Computed values

Compound  Symmetry  Method  Result
rhombohedral Hf3ZrCo8  R3m, no. 160  r2SCAN + spin-orbit coupling  orbital moments (spins along c, Zr) -0.032 μB; orbital moments (spins along a, Zr) -0.027 μB
rhombohedral Mg3MnCo8  R3m, no. 160  r2SCAN + spin-orbit coupling  orbital moments (spins along c, Mn) 0.018 μB; orbital moments (spins along a, Mn) 0.018 μB
orthorhombic ZrMn2GeC  Cmcm, no. 63  r2SCAN + spin-orbit coupling  orbital moments (spins along a, Mn) 0.014 μB; orbital moments (spins along c, Mn) 0.011 μB
Hf2Mn  C2/m  r2SCAN + spin-orbit coupling  orbital moments (spins along [1 0 −3], Mn) -0.031 μB
tetragonal RuPd8  I4/mmm, no. 139  r2SCAN + spin-orbit coupling  orbital moments (spins along c, Ru) 0.088 μB; orbital moments (spins along a, Ru) 0.089 μB
tetragonal Mn2Pt9Sb  P4/mmm, no. 123  r2SCAN + spin-orbit coupling  orbital moments (spins along c, Mn) 0.023 μB; orbital moments (spins along a, Mn) 0.022 μB
rhombohedral KGdSe2  R-3m, no. 166  r2SCAN + spin-orbit coupling  orbital moments (spins along [1 2 −4], Gd) 0.020 μB; orbital moments (spins along [0.50 1 0.01], Gd) 0.018 μB
Rb2Ba2IrO6  C2/m  r2SCAN + spin-orbit coupling  orbital moments (spins along [0.24 −0.01 1], Ir) -0.035 μB; orbital moments (spins along [1 −0.36 0.02], Ir) -0.027 μB
tetragonal Zr2Fe2Ga  P4/mbm, no. 127  r2SCAN + spin-orbit coupling  orbital moments (spins along c, Zr) -0.019 μB; orbital moments (spins along a, Zr) -0.015 μB
orthorhombic V2FeB2  Immm, no. 71  r2SCAN + spin-orbit coupling  orbital moments (spins along a, Fe) 0.039 μB; orbital moments (spins along b, Fe) 0.037 μB
orthorhombic CrPdPt4  Pmmm, no. 47  r2SCAN + spin-orbit coupling  orbital moments (spins along a, Cr) 0.122 μB; orbital moments (spins along b, Cr) 0.073 μB
tetragonal RuPt6Zn  P4/mmm, no. 123  r2SCAN + spin-orbit coupling  orbital moments (spins along c, Ru) 0.059 μB; orbital moments (spins along a, Ru) 0.050 μB
orthorhombic ZrFeNi  Imma, no. 74  r2SCAN + spin-orbit coupling  orbital moments (spins along [0 1 −0.28], Zr) -0.005 μB; orbital moments (spins along [0 1 −0.28], Fe) 0.051 μB; orbital moments (spins along [0 1 −0.28], Ni) 0.035 μB; orbital moments (spins along [0 0.56 1], Zr) -0.005 μB; orbital moments (spins along [0 0.56 1], Fe) 0.053 μB; orbital moments (spins along [0 0.56 1], Ni) 0.037 μB
monoclinic K2FeF6  C2/m, no. 12  r2SCAN + spin-orbit coupling  orbital moments (spins along [0.68 0 1], Fe) -0.007 μB; orbital moments (spins along [−0.29 1 0.94], Fe) 0.011 μB
tetragonal Fe2NiPd  I4/mmm, no. 139  r2SCAN + spin-orbit coupling  orbital moments (spins along c, Fe) 0.058 μB; orbital moments (spins along c, Pd) 0.028 μB; orbital moments (spins along a, Fe) 0.052 μB; orbital moments (spins along a, Pd) 0.029 μB
MnCoRuAl  F-43m  r2SCAN + spin-orbit coupling  orbital moments (spins along [1 −1 1], Mn) 0.019 μB; orbital moments (spins along [1 −1 1], Co) 0.037 μB; orbital moments (spins along [1 −1 1], Al) -0.002 μB; orbital moments (spins along [110], Mn) 0.020 μB; orbital moments (spins along [110], Co) 0.039 μB